[AM05] Al3PAsSb (space group P3m1): hole eff. mass (directional harmonic avg.) = 0.244 m_0
[AM05] Mg3Se2Te (space group Imm2): hole eff. mass (directional harmonic avg.) = 0.740 m_0, G_Hill = 14.52 GPa, E_VRH = 39.06 GPa, Poisson's ratio (Voigt–Reuss–Hill average) = 0.345, longitudinal wave velocity of the polycrystalline aggregate = 4.209 km/s
[r²SCAN] ordered GaP0.2Sb0.8 (space group I-4): hole eff. mass (directional harmonic avg.) = 0.098 m_0
[LDA] CuAl3As2S2 (space group P-4m2): hole eff. mass (directional harmonic avg.) = 0.417 m_0
[MGGAC] CdZn2SSe2 (space group Cm): hole eff. mass (directional harmonic avg.) = 0.425 m_0
[r²SCAN] ordered In0.4Ga0.6P0.8Sb0.2 (space group Cm): hole eff. mass (directional harmonic avg.) = 0.169 m_0, Γ-point frequency of the computational cell's topmost phonon branch = 363.8 cm⁻¹, formation energy referenced to the Cm phases of In5P4Sb and Ga5P4Sb = 8.828 meV per atom
[r²SCAN] AsVO4 (space group I41/amd): hole eff. mass (directional harmonic avg.) = 0.516 m_0
[GGA-PBEsol] MgZnCdSeTe2 (space group C2): hole eff. mass (directional harmonic avg.) = 0.255 m_0, G_Hill = 16.57 GPa, E_VRH = 44.30 GPa, Γ-point frequency of the computational cell's topmost phonon branch = 273.9 cm⁻¹, formation energy referenced to the Imm2 phases of MgZn2SeTe2 and MgCd2SeTe2 = 0.184 meV per atom, Poisson's ratio (Voigt–Reuss–Hill average) = 0.337
[r²SCAN] ordered AlP0.25As0.5Sb0.25 (space group P-4m2) (remark: doubtful): hole eff. mass (directional harmonic avg.) = 0.285 m_0
[r²SCAN] ordered Mg0.2Cd0.8Te (space group R3m): hole eff. mass (directional harmonic avg.) = 0.272 m_0
[LDA] SrLaPSe (space group R3m): hole eff. mass (directional harmonic avg.) = 0.593 m_0
[GGA-PBEsol] PbB2S4 (space group I422) (remark: doubtful): hole eff. mass (directional harmonic avg.) = 0.579 m_0
[LDA] ordered Zn0.5Hg0.5TiO3 (space group R3): hole eff. mass (directional harmonic avg.) = 1.393 m_0
[r2SCAN+D4] ordered Mg0.5Zn3.5SO3 (space group P3m1): hole eff. mass (directional harmonic avg.) = 0.645 m_0
[r²SCAN] ordered Cs0.2Rb0.8Cl (space group Immm) (remark: doubtful): hole eff. mass (directional harmonic avg.) = 1.694 m_0
[LDA] MgAg2SiS4 (space group P-42m): hole eff. mass (directional harmonic avg.) = 1.147 m_0
[r²SCAN] BaGa2SeSTe2 (space group Ama2) (remark: doubtful): hole eff. mass (directional harmonic avg.) = 0.635 m_0
[optB88-vdW] Rb3Bi3Te2SSe3 (space group Cm) (remark: doubtful): hole eff. mass (directional harmonic avg.) = 0.773 m_0
[r2SCAN+D3(BJ)] Bi4O2S2TeSe (space group Cm): hole eff. mass (directional harmonic avg.) = 0.599 m_0
[r2SCAN+D3(BJ)-ATM] CsTlO2 (space group R-3m) (remark: doubtful): hole eff. mass (directional harmonic avg.) = 1.160 m_0
[r2SCAN+rVV10] Mo3TeS2Se3 (space group Cm): hole eff. mass (directional harmonic avg.) = 0.996 m_0, Γ-point frequency of the computational cell's topmost phonon branch = 417.1 cm⁻¹, formation energy referenced to the Cm phases of MoSSe and MoTeSe = 1.785 meV per atom
[GGA-PBEsol] AgCdAsO4 (space group I-4): hole eff. mass (directional harmonic avg.) = 2.450 m_0, G_Hill = 8.72 GPa, E_VRH = 24.26 GPa, elastic stiffness coefficient c11 = 56.05 GPa, elastic stiffness coefficient c12 = 49.52 GPa
[vdW-DF3-opt2] Rb2MgC2O6 (space group R-3m) (remark: doubtful): hole eff. mass (directional harmonic avg.) = 1.829 m_0
[LAK] LaHBrI (space group R3m): hole eff. mass (directional harmonic avg.) = 1.386 m_0